## AgTeF6 in Fm-3m, no. 225
DFT-r2SCAN results
mass loss as F2 in the first decomposition step: 5.4 %